We ran rev-vdW-DF2 on InAl$_3$P$_3$Sb (P3m1) and found that its c$_{13}$ is 32.68 GPa, its c$_{33}$ is 142.0 GPa, its c$_{44}$ is 28.55 GPa, its Voigt-Reuss-Hill Poisson ratio ν$_{VRH}$ is 0.271, its theoretical Vickers hardness (H$_v$, empirical model) is 5.401 GPa and its longitudinal wave speed c$_L$ in a polycrystal is 5.701 km/s.
We ran DFT (PBEsol) on NaLi$_2$LaP$_2$ (P$\bar{3}$m1) and found that its c$_{13}$ is 26.21 GPa, its c$_{33}$ is 83.37 GPa, its c$_{44}$ is 49.29 GPa, its Voigt-Reuss-Hill Poisson ratio ν$_{VRH}$ is 0.173, its longitudinal wave speed c$_L$ in a polycrystal is 5.672 km/s and its transverse wave speed c$_T$ in a polycrystalline solid is 3.567 km/s.
We ran DFT (PBEsol) on FeIr$_2$Mg$_3$ (P4/mmm) (remark: not the ground state) and found that its c$_{13}$ is 93.30 GPa, its c$_{33}$ is 203.2 GPa, its c$_{44}$ is 81.38 GPa, its largest on-site spin moment is 2.673 μ_B and its Voigt-Reuss-Hill Poisson ratio ν$_{VRH}$ is 0.298.
We ran DFT (PBEsol) on RbBiIn$_2$Cl$_6$ (R3) and found that its c$_{13}$ is 11.94 GPa, its c$_{33}$ is 12.35 GPa, its c$_{44}$ is 4.67 GPa, its Voigt-Reuss-Hill Poisson ratio ν$_{VRH}$ is 0.424, its longitudinal wave speed c$_L$ in a polycrystal is 2.195 km/s and its transverse wave speed c$_T$ in a polycrystalline solid is 0.798 km/s.
When Y$_3$Zn (P4/mmm) is calculated with DFT (PBEsol), the c$_{13}$ is 35.16 GPa, the c$_{33}$ is 71.13 GPa, the c$_{44}$ is 39.13 GPa, the direction-averaged ω$_p$ is 3.114 eV, the bare in-plane plasma frequency ω$_p$,ab is 3.398 eV and the intraband plasma energy for polarisation parallel to the c axis is 2.449 eV.
When Sc$_2$MnIr$_2$Sn (P$\bar{3}$m1) is calculated with DFT (PBEsol), the c$_{13}$ is 82.95 GPa, the c$_{33}$ is 242.8 GPa, the c$_{44}$ is 36.80 GPa, the largest on-site spin moment is 3.590 μ_B, the Voigt-Reuss-Hill Poisson ratio ν$_{VRH}$ is 0.356 and the longitudinal wave speed c$_L$ in a polycrystal is 4.274 km/s.
We ran DFT (PBEsol) on CuPN$_2$ (I$\bar{4}$2d) and found that its c$_{13}$ is 181.3 GPa, its c$_{33}$ is 355.2 GPa, its c$_{44}$ is 127.8 GPa, its Voigt-Reuss-Hill Poisson ratio ν$_{VRH}$ is 0.299, its longitudinal wave speed c$_L$ in a polycrystal is 8.238 km/s and its transverse wave speed c$_T$ in a polycrystalline solid is 4.408 km/s.
When Ti2MoCu (P4/mmm) is calculated with DFT (PBEsol), the c$_{13}$ is 105.0 GPa, the c$_{33}$ is 229.9 GPa, the c$_{44}$ is 36.96 GPa, the direction-averaged ω$_p$ is 4.725 eV, the bare in-plane plasma frequency ω$_p$,ab is 4.777 eV and the direction-averaged ρλ is 8.525 10⁻¹⁶ Ω m².
When BaSrTe$_2$O$_6$ (R$\bar{3}$) is calculated with HISS, the c$_{13}$ is 29.20 GPa, the c$_{33}$ is 57.37 GPa, the c$_{44}$ is 16.33 GPa, the Voigt-Reuss-Hill Poisson ratio ν$_{VRH}$ is 0.300, the longitudinal wave speed c$_L$ in a polycrystal is 4.016 km/s and the transverse wave speed c$_T$ in a polycrystalline solid is 2.145 km/s.
We ran DFT (PBEsol) on VRuNi$_2$ (P4/mmm) and found that its c$_{13}$ is 191.7 GPa, its c$_{33}$ is 400.1 GPa, its c$_{44}$ is 181.2 GPa, its Voigt-Reuss-Hill Poisson ratio ν$_{VRH}$ is 0.287, its longitudinal wave speed c$_L$ in a polycrystal is 6.740 km/s and its transverse wave speed c$_T$ in a polycrystalline solid is 3.681 km/s.
When CaMg2PAs (P3m1) is calculated with DFT (PBEsol), the c$_{13}$ is 28.98 GPa, the c$_{33}$ is 93.41 GPa, the c$_{44}$ is 45.40 GPa, the Voigt-Reuss-Hill Poisson ratio ν$_{VRH}$ is 0.211, the longitudinal wave speed c$_L$ in a polycrystal is 6.146 km/s and the transverse wave speed c$_T$ in a polycrystalline solid is 3.718 km/s.
When KAuH2 (R-3m) is calculated with DFT (PBEsol), the c$_{13}$ is 11.09 GPa, the c$_{33}$ is 21.70 GPa, the c$_{44}$ is 4.10 GPa, the Voigt-Reuss-Hill Poisson ratio ν$_{VRH}$ is 0.377, the longitudinal wave speed c$_L$ in a polycrystal is 1.911 km/s and the transverse wave speed c$_T$ in a polycrystalline solid is 0.851 km/s.
We ran DFT (PBEsol) on CsKTe (P4$_2$/mmc) and found that its c$_{13}$ is 8.68 GPa, its c$_{33}$ is 19.68 GPa, its c$_{44}$ is 3.21 GPa, its Voigt-Reuss-Hill Poisson ratio ν$_{VRH}$ is 0.349, its longitudinal wave speed c$_L$ in a polycrystal is 2.375 km/s and its transverse wave speed c$_T$ in a polycrystalline solid is 1.144 km/s.
When Mg$_3$CdO$_4$ (P3m1) is calculated with DFT (PBEsol), the c$_{13}$ is 79.41 GPa, the c$_{33}$ is 200.2 GPa, the c$_{44}$ is 29.09 GPa, the Voigt-Reuss-Hill Poisson ratio ν$_{VRH}$ is 0.358, the longitudinal wave speed c$_L$ in a polycrystal is 6.316 km/s and the transverse wave speed c$_T$ in a polycrystalline solid is 2.968 km/s.
We ran DFT (PBEsol) on ZrTa$_2$W (P4/mmm) and found that its c$_{13}$ is 132.8 GPa, its c$_{33}$ is 220.6 GPa, its c$_{44}$ is 33.42 GPa, its direction-averaged ω$_p$ is 6.285 eV, its bare in-plane plasma frequency ω$_p$,ab is 6.775 eV and its intraband plasma energy for polarisation parallel to the c axis is 5.167 eV.
When ReInAl$_2$ (I4/mmm) is calculated with DFT (PBEsol), the c$_{13}$ is 95.16 GPa, the c$_{33}$ is 238.4 GPa, the c$_{44}$ is 69.85 GPa and the Voigt-Reuss-Hill Poisson ratio ν$_{VRH}$ is 0.327.
When MgPt$_2$In (I4/mmm) is calculated with DFT (PBEsol), the c$_{13}$ is 135.0 GPa, the c$_{33}$ is 219.2 GPa, the c$_{44}$ is 78.23 GPa, the Voigt-Reuss-Hill Poisson ratio ν$_{VRH}$ is 0.325, the longitudinal wave speed c$_L$ in a polycrystal is 4.226 km/s and the transverse wave speed c$_T$ in a polycrystalline solid is 2.154 km/s.
We ran optB88-vdW on Sr2TeI2 (R-3m) and found that its c$_{13}$ is 10.44 GPa, its c$_{33}$ is 22.51 GPa, its c$_{44}$ is 7.53 GPa and its Voigt-Reuss-Hill Poisson ratio ν$_{VRH}$ is 0.273.
When MgCd$_4$ZnTe$_6$ (P3m1) is calculated with DFT (PBEsol), the c$_{13}$ is 27.60 GPa, the c$_{33}$ is 73.18 GPa, the c$_{44}$ is 11.68 GPa, the Voigt-Reuss-Hill Poisson ratio ν$_{VRH}$ is 0.346, the longitudinal wave speed c$_L$ in a polycrystal is 3.306 km/s and the transverse wave speed c$_T$ in a polycrystalline solid is 1.602 km/s.
We ran PBEsol+D4+SOC on CuK4RbSb2 (R-3m) and found that its c$_{13}$ is 5.02 GPa, its c$_{33}$ is 44.86 GPa, its c$_{44}$ is 1.35 GPa and its Voigt-Reuss-Hill Poisson ratio ν$_{VRH}$ is 0.356.
When LiAl$_2$NbO$_6$ (R3) is calculated with DFT (PBEsol), the c$_{13}$ is 77.90 GPa, the c$_{33}$ is 272.0 GPa, the c$_{44}$ is 72.90 GPa, the Voigt-Reuss-Hill Poisson ratio ν$_{VRH}$ is 0.283, the longitudinal wave speed c$_L$ in a polycrystal is 7.958 km/s and the transverse wave speed c$_T$ in a polycrystalline solid is 4.381 km/s.
We ran DFT (PBEsol) on Ga$_2$AlB$_2$N$_5$ (R3m) and found that its c$_{13}$ is 103.2 GPa, its c$_{33}$ is 606.3 GPa, its c$_{44}$ is 106.4 GPa, its Voigt-Reuss-Hill Poisson ratio ν$_{VRH}$ is 0.304, its theoretical Vickers hardness (H$_v$, empirical model) is 15.90 GPa and its longitudinal wave speed c$_L$ in a polycrystal is 8.848 km/s.
We ran SG4 on NaCuC$_2$ (P4/mmm) and found that its c$_{13}$ is 3.20 GPa, its c$_{33}$ is 452.7 GPa, its c$_{44}$ is 3.25 GPa and its Voigt-Reuss-Hill Poisson ratio ν$_{VRH}$ is 0.281.
When HfCuGa$_2$ (P4/mmm) is calculated with DFT (PBEsol), the c$_{13}$ is 88.16 GPa, the c$_{33}$ is 219.6 GPa, the c$_{44}$ is 86.30 GPa, the direction-averaged ω$_p$ is 5.276 eV, the bare in-plane plasma frequency ω$_p$,ab is 5.021 eV and the intraband plasma energy for polarisation parallel to the c axis is 5.754 eV.